First-principles data

Q: What does DFT-PBEsol give for V$_{\mathrm{Zn}}^{0}$ (site 3 of 5) in CdZn$_{5}$O$_{6}$ (P3m1, No. 156) (cell size N$_{atoms}$ = 48) (remark: doubtful: the moment doesn't fit the electron count, so bands are partly filled on this k-mesh)?
A: The net spin moment of the cell is 1.358 μB and the largest spin moment on one atom is 0.286 μB.

Measurements on Ag2O (Pn-3m) find a = 4.7 Å (diffraction) and a density of 7.14 g/cm³ (cubic, 289.65 K).
Q: What does DFT-PBE give for cubic silver oxide?
A: The lattice constant a is 4.810 Å, the density is 6.915 g/cm³, the mean distance to the nearest neighbour is 2.083 Å and the shortest distance between two atoms is 2.083 Å.

Q: What does HSEsol give for YScTa$_{2}$O$_{8}$ (P2, No. 3)?
A: The calculated band gap is 5.73 eV.

Q: What does HSE06@PBE give for a (100) surface slab of InGa$_{2}$P$_{2}$As (about 8 Å thick, orientation given in the ordered crystal's axes, with nitrogen in place of the outermost arsenic)?
A: The electron affinity is 4.03 eV.

Q: What does DFT-PBE give for a (101) film of ZrO2 (about 15 Å thick)?
A: The calculated band gap is 3.68 eV.

Task: estimate the optB88-vdW result for Al$_{5}$GaSb$_{2}$As$_{4}$ (P3m1, No. 156) (remark: doubtful: the gap is so narrow that the bands may be inverted).
Answer: hole mass (harmonic mean over directions) 0.180 m_e

Q: What does DFT-PBE give for the (010) face of hafnium silicate (Cmmm, No. 65) (slab thickness = 6.6 Å)?
A: The surface energy is 0.91 J/m².

Q: What does HSE06@PBE give for the (11$\bar{2}$0) face of ferroelectric lithium tantalate (slab thickness = 7.8 Å)?
A: The ionization energy is 8.20 eV.

Q: What does PET-MAD-S 1.6 (machine-learned potential) give for a sheet of YCI (C2/m) (1 layer) (remark: doubtful: it includes the strain energy of another functional's geometry)?
A: The formation energy is -1.16 eV per atom.

Q: What does RPBE give for the (11$\bar{2}$0) face of MgScGaO$_{4}$ (R3m, No. 160) (slab thickness = 4.9 Å)?
A: The electron affinity is 2.04 eV.

Q: What does DFT-PBE give for Y$_{3}$Sc$_{4}$GaN$_{8}$ (Pmmm, No. 47)?
A: The calculated gap between filled and empty levels is 0.133 eV.

Task: estimate the DFT-HSE06 result for the (001) surface of NaBiO2 (C2/c) (4.8 Å film).
Answer: ionization energy 5.59 eV

Task: estimate the DFT-PBEsol result for the (10$\bar{1}$0) face of α-titanium (P6$_{3}$/mmc, No. 194) (slab thickness = 7.6 Å).
Answer: density of states within about 0.2 eV of the Fermi level 1.780 states/eV per atom

Q: What does PBE+D3 give for a 2D form of ordered SnS$_{1.75}$Se$_{0.25}$ (Cm, No. 8) (1-layer-thick film)?
A: The cleavage energy is 0.32 J/m².

In the lab, bulk Si (Fd-3m) shows a smallest direct gap of 3.4 eV (298 K, at Γ).
Q: What does PW91 give for the (111) face of silicon (hydrogen-terminated film, 12.6 Å thick)?
A: The calculated smallest direct gap is 1.676 eV.

Task: estimate the DFT-PBEsol result for PtCu$_{5}$ (Cmmm, No. 65).
Answer: formation energy -0.09 eV per atom

Q: What does DFT-PBEsol give for Ga$_{\mathrm{Ge}}$ (4-fold site) in ordered Ge$_{2.5}$Si$_{0.5}$N$_{4}$ (F$\bar{4}$3m, No. 216) (1/10 substitution)?
A: The lattice constant a is 8.172 Å, the mean distance from the doped site to its 4 nearest neighbours is 1.921 Å and the change in volume per atom is 0.768 %.

Q: What does PW91 give for a 2D form of boron antimonide?
A: The electron affinity is 4.03 eV.

Q: What does DFT-PBEsol give for the (010) face of AuGa (Pnma, No. 62) (slab thickness = 3.7 Å) (remark: doubtful)?
A: The density of states within about 0.2 eV of the Fermi level is 0.381 states/eV per atom.

Task: estimate the HSEsol result for Zn substituting for Al (next to 3 As and 1 P) in Al2PAs (R3m) (1 in 16) (remark: doubtful).
Answer: net spin moment of the cell 0.000 μB and largest spin moment on one atom 0.000 μB

Task: estimate the PBE+D3(BJ) result for HfTe2 (P-3m1).
Answer: density of states within about 0.4 eV of the Fermi level 0.275 states/eV per atom

Q: What does MACE-MPA-0 (machine-learned potential) give for the (110) face of LaTaN$_{2}$O (Fmmm, No. 69) (slab thickness = 8.4 Å)?
A: The surface energy is 1.07 J/m².

Q: What does DFT-PBEsol give for Ga$_{2}$AlAsN$_{2}$ (Pm, No. 6)?
A: The formation energy is -0.38 eV per atom.

Experiment gives SnS2 (P-3m1) a band gap of 2.27 eV (monolayer).
Task: estimate the DFT (LDA) result for a 2D form of 2H-tin disulfide (4-layer-thick film).
Answer: calculated band gap 1.09 eV